First-principles data

[r2SCAN+rVV10 with HSE06 band edges] monoclinic AgMg₂InSe₄ (space group Cm), missing Mg atom (v(Mg)), site 2a at 0.23 0 0.58, in the growth that favours it most: formation energy with Fermi level in mid gap = 1.08 eV
[DFT-r2SCAN] ZnTe, Ga hopping between interstitial positions, q=+1: migration barrier (in all three dimensions) = 1.16 eV